Simulation summary

DD-PBE0 on HSE06 geometries gives N on O's site next to N on O's site in α-Al2O3 (R-3c) (charge +2, spin 1, about C1 symmetry, nucleus: Al with 5 O at 1.85 to 1.97 Å and 1 N at 2.01 Å, 2.79 Å from the atom with the most spin) (remark: the isotropic part lacks core polarization) an isotropic ²⁷Al hyperfine coupling a of 27.4 MHz and an axial ²⁷Al hyperfine coupling b (A∥ = a + 2b) of 4.14 MHz.
PBEsol on HSE06 geometries predicts that an O-for-N substitution in AlN (charge 0, spin 1/2, about Cs symmetry, nucleus: Al with 3 N at 1.86 to 1.87 Å and 1 O at 1.87 Å, 3.2 Å from the atom with the most spin) (remark: this charge is never the stable one; the isotropic part lacks core polarization) has an isotropic ²⁷Al hyperfine coupling a of 26.5 MHz and an axial ²⁷Al hyperfine coupling b (A∥ = a + 2b) of 1.48 MHz.